{"formula": "La8Ge5I", "sg": "I-4", "xc": "DFT (r2SCAN)", "shear modulus of elasticity [GPa]": 24, "modulus of elasticity in tension [GPa]": 63}
{"formula": "delafossite PtCoO2(01-12)/α-W(110) interface", "xc": "r²SCAN+rVV10", "W_sep [J/m^2]": 3.98, "minimum atom–atom distance between film and substrate [Å]": 2.00, "contact potential V_c [eV]": -0.0342}
{"formula": "film of cubic CdSe(110) on cubic BaSe(100)", "xc": "r²SCAN+rVV10 with HSE06 band edges", "valence band offset E_v(CdSe) − E_v(BaSe) [eV]": 0.248, "conduction band offset E_c(CdSe) − E_c(BaSe) [eV]": -1.03}
{"formula": "cubic NiMnSb(100)/hexagonal WC(10-10) interface", "xc": "r²SCAN+rVV10", "W_sep [J/m^2]": 3.94, "minimum atom–atom distance between film and substrate [Å]": 1.98, "contact potential V_c [eV]": -1.67}